Simulation summary

Formula & Symmetry & Case & Method & Calculated lowest dipole-allowed excitonic transition energy (using the G_0W_0 gap) [eV] \\
\hline
LiSi2N3 & Cmc21 & gap: G0W0 & the Bethe-Salpeter equation (on r²SCAN's bands, from G0W0's gap) & 7.15 \\
P₂O₅ & C2 & gap: G0W0 & the Bethe-Salpeter equation (on r²SCAN's bands, from G0W0's gap) & 7.74 \\